{"formula": "Ta2Ni3Ge", "sg": "P63/mmc", "case": "(10-10) surface, thickness t = 4.2 Å", "xc": "DFT-HSE06", "density of electronic states g(E) within roughly 0.2 eV on either side of the Fermi level [states/eV per atom]": 0.807}
{"formula": "Cs4Rb4Te3Se", "sg": "I4mm", "xc": "GW (G0W0@HSE06)", "calculated band gap E_g [eV]": 3.36}
{"formula": "K2BeO2", "sg": "P21/c", "case": "(010) surface, thickness t = 5.7 Å", "xc": "DFT-PBEsol", "ionization energy [eV]": 2.63}
{"formula": "BaZnSe2", "sg": "P42/m", "case": "(101) surface, thickness t = 8.5 Å", "xc": "DFT-HSE06", "conduction band minimum below the vacuum level [eV]": 2.89}
{"formula": "BiSb3Se4Cl4", "sg": "Cm", "xc": "rVV10", "formation enthalpy [eV per atom]": -0.64}
{"formula": "Ni5Cu4", "sg": "I4/mmm", "case": "(001) surface, thickness t = 3.5 Å", "xc": "DFT-HSE06", "remark": "doubtful: it includes the strain energy of another functional's geometry", "surface energy [J/m2]": 1.25}
{"formula": "CsGaP", "sg": "Immm", "case": "germanium at the phosphorus position (GeP), on 1 of 10 sublattice sites", "xc": "DFT-r2SCAN", "substitution energy [eV]": 1.40}
{"formula": "WMo14Al", "sg": "P4/mmm", "case": "neutral vacant molybdenum site (VMo) (site 2 of 5), calculated in a cell of 32 atoms", "xc": "r²SCAN+SOC", "density of electronic states g(E) within roughly 0.4 eV on either side of the Fermi level [states/eV per atom]": 0.643}